## single gas-phase pair of neutral Al and Se atoms, lowest electronic state found, classical scattering by the repulsive part of the potential, by centre-of-mass energy
scalar-relativistic MP2 results
remark: not checked against measurements; the basis may hold a barely bound electron too tightly
momentum-transfer cross section (at 1000 eV): 0.951 Å²
momentum-transfer cross section (at 3000 eV): 0.436 Å²

## single gas-phase pair of neutral Mo and Hg atoms, lowest electronic state found, classical scattering by the repulsive part of the potential, by centre-of-mass energy
scalar-relativistic ωB97M-V results
remark: not checked against measurements
momentum-transfer cross section (at 100 eV): 5.48 Å²
momentum-transfer cross section (at 300 eV): 3.51 Å²
momentum-transfer cross section (at 1000 eV): 2.05 Å²
momentum-transfer cross section (at 3000 eV): 1.15 Å²

## single gas-phase pair of neutral H and I atoms, lowest electronic state found, classical scattering by the repulsive part of the potential, by centre-of-mass energy
scalar-relativistic PBE0 results
remark: not checked against measurements
momentum-transfer cross section (at 100 eV): 1.23 Å²
momentum-transfer cross section (at 300 eV): 0.569 Å²
momentum-transfer cross section (at 1000 eV): 0.210 Å²
momentum-transfer cross section (at 3000 eV): 0.0681 Å²

## single gas-phase pair of neutral H and Si atoms, lowest electronic state found, classical scattering by the repulsive part of the potential, by centre-of-mass energy
scalar-relativistic LDA results
remark: not checked against measurements
momentum-transfer cross section (at 100 eV): 0.691 Å²
momentum-transfer cross section (at 300 eV): 0.246 Å²
momentum-transfer cross section (at 1000 eV): 0.0682 Å²

## an isolated pair of neutral La and Os atoms, lowest electronic state found, classical scattering by the repulsive part of the potential, by centre-of-mass energy
scalar-relativistic ωB97M-V results
remark: not checked against measurements
momentum-transfer cross section (at 100 eV): 5.35 Å²
momentum-transfer cross section (at 300 eV): 3.70 Å²
momentum-transfer cross section (at 1000 eV): 2.21 Å²
momentum-transfer cross section (at 3000 eV): 1.25 Å²

## single gas-phase pair of neutral Ne and Sb atoms, lowest electronic state found, classical scattering by the repulsive part of the potential, by centre-of-mass energy
scalar-relativistic ωB97M-V results
remark: not checked against measurements
momentum-transfer cross section (at 100 eV): 3.46 Å²
momentum-transfer cross section (at 300 eV): 2.09 Å²
momentum-transfer cross section (at 1000 eV): 1.02 Å²
momentum-transfer cross section (at 3000 eV): 0.478 Å²

## single gas-phase pair of neutral Se and Sn atoms, lowest electronic state found, classical scattering by the repulsive part of the potential, by centre-of-mass energy
scalar-relativistic ωB97M-V results
remark: not checked against measurements
momentum-transfer cross section (at 100 eV): 4.77 Å²
momentum-transfer cross section (at 300 eV): 3.05 Å²
momentum-transfer cross section (at 1000 eV): 1.72 Å²
momentum-transfer cross section (at 3000 eV): 0.893 Å²

## single gas-phase pair of neutral Ru and Hg atoms, lowest electronic state found, classical scattering by the repulsive part of the potential, by centre-of-mass energy
scalar-relativistic Hartree-Fock results
remark: not checked against measurements
momentum-transfer cross section (at 100 eV): 5.62 Å²
momentum-transfer cross section (at 300 eV): 3.56 Å²
momentum-transfer cross section (at 1000 eV): 2.07 Å²
momentum-transfer cross section (at 3000 eV): 1.17 Å²

## single gas-phase pair of neutral Nb and Cd atoms, lowest electronic state found, classical scattering by the repulsive part of the potential, by centre-of-mass energy
scalar-relativistic MP2 results
remark: not checked against measurements; less sure, as one determinant describes the pair poorly
momentum-transfer cross section (at 100 eV): 5.05 Å²
momentum-transfer cross section (at 300 eV): 3.19 Å²
momentum-transfer cross section (at 1000 eV): 1.82 Å²
momentum-transfer cross section (at 3000 eV): 0.984 Å²

## an isolated pair of neutral Ge and Au atoms, lowest electronic state found, classical scattering by the repulsive part of the potential, by centre-of-mass energy
scalar-relativistic PBE0 results
remark: not checked against measurements
momentum-transfer cross section (at 100 eV): 4.75 Å²
momentum-transfer cross section (at 300 eV): 3.12 Å²
momentum-transfer cross section (at 1000 eV): 1.76 Å²
momentum-transfer cross section (at 3000 eV): 0.978 Å²

## single gas-phase pair of neutral Be and Pt atoms, lowest electronic state found, classical scattering by the repulsive part of the potential, by centre-of-mass energy
scalar-relativistic CCSD(T) results
remark: not checked against measurements
momentum-transfer cross section (at 100 eV): 2.41 Å²
momentum-transfer cross section (at 300 eV): 1.37 Å²
momentum-transfer cross section (at 1000 eV): 0.644 Å²
momentum-transfer cross section (at 3000 eV): 0.286 Å²

## single gas-phase pair of neutral As and Pb atoms, lowest electronic state found, classical scattering by the repulsive part of the potential, by centre-of-mass energy
scalar-relativistic ωB97M-V results
remark: not checked against measurements
momentum-transfer cross section (at 100 eV): 5.03 Å²
momentum-transfer cross section (at 300 eV): 3.27 Å²
momentum-transfer cross section (at 1000 eV): 1.88 Å²
momentum-transfer cross section (at 3000 eV): 1.03 Å²

## single gas-phase pair of neutral Si and Ru atoms, lowest electronic state found, classical scattering by the repulsive part of the potential, by centre-of-mass energy
scalar-relativistic PBE0 results
remark: not checked against measurements
momentum-transfer cross section (at 100 eV): 3.60 Å²
momentum-transfer cross section (at 300 eV): 2.23 Å²
momentum-transfer cross section (at 1000 eV): 1.12 Å²
momentum-transfer cross section (at 3000 eV): 0.538 Å²

## an isolated pair of neutral Hf and Pt atoms, lowest electronic state found, classical scattering by the repulsive part of the potential, by centre-of-mass energy
scalar-relativistic MP2 results
remark: not checked against measurements; far from CCSD(T), as second order isn't enough
momentum-transfer cross section (at 100 eV): 5.12 Å²
momentum-transfer cross section (at 300 eV): 3.52 Å²

## an isolated pair of neutral Kr and Re atoms, lowest electronic state found, classical scattering by the repulsive part of the potential, by centre-of-mass energy
scalar-relativistic MP2 results
remark: not checked against measurements
momentum-transfer cross section (at 100 eV): 5.03 Å²
momentum-transfer cross section (at 300 eV): 3.22 Å²
momentum-transfer cross section (at 1000 eV): 1.81 Å²

## single gas-phase pair of neutral Ar and I atoms, lowest electronic state found, classical scattering by the repulsive part of the potential, by centre-of-mass energy
scalar-relativistic CCSD(T) results
remark: not checked against measurements
momentum-transfer cross section (at 100 eV): 4.97 Å²
momentum-transfer cross section (at 300 eV): 2.92 Å²
momentum-transfer cross section (at 1000 eV): 1.44 Å²
momentum-transfer cross section (at 3000 eV): 0.696 Å²

## single gas-phase pair of neutral Si and Zn atoms, lowest electronic state found, classical scattering by the repulsive part of the potential, by centre-of-mass energy
scalar-relativistic r²SCAN results
remark: not checked against measurements
momentum-transfer cross section (at 100 eV): 2.98 Å²
momentum-transfer cross section (at 300 eV): 1.78 Å²
momentum-transfer cross section (at 1000 eV): 0.899 Å²
momentum-transfer cross section (at 3000 eV): 0.417 Å²

## an isolated pair of neutral Na and Cs atoms, lowest electronic state found, classical scattering by the repulsive part of the potential, by centre-of-mass energy
scalar-relativistic r²SCAN results
remark: not checked against measurements; the basis may hold a barely bound electron too tightly
momentum-transfer cross section (at 3000 eV): 0.528 Å²

## isolated Mg⁰–Mg⁰ atom pair, lowest electronic state found, classical scattering by the repulsive part of the potential, by centre-of-mass energy
scalar-relativistic LDA results
remark: not checked against measurements
momentum-transfer cross section (at 100 eV): 2.37 Å²
momentum-transfer cross section (at 300 eV): 1.32 Å²
momentum-transfer cross section (at 1000 eV): 0.530 Å²
momentum-transfer cross section (at 3000 eV): 0.211 Å²

## an isolated pair of neutral Co and Au atoms, lowest electronic state found, classical scattering by the repulsive part of the potential, by centre-of-mass energy
scalar-relativistic CCSD(T) results
remark: not checked against measurements; less sure, as one determinant describes the pair poorly
momentum-transfer cross section (at 100 eV): 4.44 Å²

## single gas-phase pair of neutral S and Pd atoms, lowest electronic state found, classical scattering by the repulsive part of the potential, by centre-of-mass energy
scalar-relativistic r²SCAN results
remark: not checked against measurements
momentum-transfer cross section (at 100 eV): 3.64 Å²
momentum-transfer cross section (at 300 eV): 2.33 Å²
momentum-transfer cross section (at 1000 eV): 1.23 Å²
momentum-transfer cross section (at 3000 eV): 0.596 Å²

## single gas-phase pair of neutral Ar and Y atoms, lowest electronic state found, classical scattering by the repulsive part of the potential, by centre-of-mass energy
scalar-relativistic r²SCAN results
remark: not checked against measurements
momentum-transfer cross section (at 100 eV): 4.38 Å²
momentum-transfer cross section (at 300 eV): 2.54 Å²
momentum-transfer cross section (at 1000 eV): 1.22 Å²
momentum-transfer cross section (at 3000 eV): 0.585 Å²

## an isolated pair of neutral C and Re atoms, lowest electronic state found, classical scattering by the repulsive part of the potential, by centre-of-mass energy
scalar-relativistic r²SCAN results
remark: not checked against measurements
momentum-transfer cross section (at 100 eV): 2.58 Å²
momentum-transfer cross section (at 300 eV): 1.58 Å²
momentum-transfer cross section (at 1000 eV): 0.794 Å²
momentum-transfer cross section (at 3000 eV): 0.372 Å²

## single gas-phase pair of neutral Mn and Ga atoms, lowest electronic state found, classical scattering by the repulsive part of the potential, by centre-of-mass energy
scalar-relativistic PBE0 results
remark: not checked against measurements
momentum-transfer cross section (at 100 eV): 3.60 Å²
momentum-transfer cross section (at 300 eV): 2.18 Å²
momentum-transfer cross section (at 1000 eV): 1.12 Å²
momentum-transfer cross section (at 3000 eV): 0.577 Å²

## single gas-phase pair of neutral Ge and Pb atoms, lowest electronic state found, classical scattering by the repulsive part of the potential, by centre-of-mass energy
scalar-relativistic PBE0 results
remark: not checked against measurements
momentum-transfer cross section (at 100 eV): 4.88 Å²
momentum-transfer cross section (at 300 eV): 3.20 Å²
momentum-transfer cross section (at 1000 eV): 1.84 Å²
momentum-transfer cross section (at 3000 eV): 1.01 Å²

## single gas-phase pair of neutral Fe and Cs atoms, lowest electronic state found, classical scattering by the repulsive part of the potential, by centre-of-mass energy
scalar-relativistic CCSD(T) results
remark: not checked against measurements; less sure, as one determinant describes the pair poorly
momentum-transfer cross section (at 100 eV): 4.40 Å²
momentum-transfer cross section (at 300 eV): 2.78 Å²
momentum-transfer cross section (at 1000 eV): 1.53 Å²
momentum-transfer cross section (at 3000 eV): 0.804 Å²

## an isolated pair of neutral Ge and I atoms, lowest electronic state found, classical scattering by the repulsive part of the potential, by centre-of-mass energy
scalar-relativistic ωB97M-V results
remark: not checked against measurements
momentum-transfer cross section (at 100 eV): 4.88 Å²
momentum-transfer cross section (at 300 eV): 3.04 Å²
momentum-transfer cross section (at 1000 eV): 1.70 Å²
momentum-transfer cross section (at 3000 eV): 0.884 Å²

## single gas-phase pair of neutral Si and P atoms, lowest electronic state found, classical scattering by the repulsive part of the potential, by centre-of-mass energy
scalar-relativistic LDA results
remark: not checked against measurements
momentum-transfer cross section (at 100 eV): 2.84 Å²
momentum-transfer cross section (at 300 eV): 1.51 Å²
momentum-transfer cross section (at 1000 eV): 0.698 Å²
momentum-transfer cross section (at 3000 eV): 0.281 Å²

## an isolated pair of neutral Sc and Os atoms, lowest electronic state found, classical scattering by the repulsive part of the potential, by centre-of-mass energy
scalar-relativistic LDA results
remark: not checked against measurements
momentum-transfer cross section (at 100 eV): 3.89 Å²
momentum-transfer cross section (at 300 eV): 2.59 Å²
momentum-transfer cross section (at 1000 eV): 1.49 Å²
momentum-transfer cross section (at 3000 eV): 0.796 Å²

## single gas-phase pair of neutral Fe and Ga atoms, lowest electronic state found, classical scattering by the repulsive part of the potential, by centre-of-mass energy
scalar-relativistic ωB97M-V results
remark: not checked against measurements
momentum-transfer cross section (at 100 eV): 3.56 Å²
momentum-transfer cross section (at 300 eV): 2.19 Å²
momentum-transfer cross section (at 1000 eV): 1.13 Å²
momentum-transfer cross section (at 3000 eV): 0.584 Å²

## an isolated pair of neutral Ga and Hf atoms, lowest electronic state found, classical scattering by the repulsive part of the potential, by centre-of-mass energy
scalar-relativistic MP2 results
remark: not checked against measurements
momentum-transfer cross section (at 100 eV): 4.44 Å²

## single gas-phase pair of neutral Kr and Ru atoms, lowest electronic state found, classical scattering by the repulsive part of the potential, by centre-of-mass energy
scalar-relativistic Hartree-Fock results
remark: not checked against measurements
momentum-transfer cross section (at 100 eV): 4.81 Å²
momentum-transfer cross section (at 300 eV): 3.03 Å²
momentum-transfer cross section (at 1000 eV): 1.65 Å²
momentum-transfer cross section (at 3000 eV): 0.858 Å²